Computed values

According to r²SCAN, bulk diffusion of O in Cu (remark: this method missed its lab check) has a relative energy of substitutional O, referenced to the most stable O state there of 0.28 eV and an E(O_i) − E(most stable O state there) of 0.00 eV.

According to r²SCAN, O migration along the N-terminated Cu(111)/TiN(111) coincidence interface (surface cell ratio 4:3, misorientation 30°, ε1 = -2.4% and ε2 = -2.4% in TiN) (remark: this method missed its lab check; an idealized interface) has a relative energy of substitutional O, referenced to the most stable O state there of 0.00 eV and an E(O_i) − E(most stable O state there) of 0.36 eV.

According to PBEsol, O diffusion along the Σ13 (31-40)[0001] symmetric tilt grain boundary in hcp Ru (remark: the same calculation in r2SCAN missed its lab check) has a relative energy of substitutional O, referenced to the most stable O state there of 0.70 eV and an E(O_i) − E(most stable O state there) of 0.00 eV.